Calculated properties

DFT-r2SCAN gives Heusler InNi2Sc a free-carrier plasma energy without interband screening of 5.35 eV, a lowest plasmon energy of 13.50 eV, a −Re(ε)/Im(ε) at a wavelength of 633 nm of 0.22, an opaque-surface solar absorptance α_sol of 42 %, a light transmittance τv of a 10 nm layer of 35 % and an absorptive part ε2 of the interband dielectric function averaged from 800 to 2500 nm of 24.
DFT-r2SCAN gives tetragonal AgBa2CaSr in P4/mmm, No. 123 a distance between the nearest calcium and silver atoms of 3.03 Å, a distance between the nearest barium and silver atoms of 3.26 Å and a distance between the nearest barium and strontium atoms of 4.46 Å.
r²SCAN+rVV10 gives Ba8As5Cl in I-4 an average net Bader charge per Ba atom of 1.27 e, an average net Bader charge per As atom of -1.86 e and an average net Bader charge per Cl atom of -0.89 e.
DFT-r2SCAN gives trigonal Cs3F9Hg2K in P-3m1, No. 164 a distance between the nearest mercury and fluorine atoms of 2.19 Å, a distance between the nearest potassium and fluorine atoms of 2.51 Å and a distance between the nearest cesium and fluorine atoms of 3.20 Å.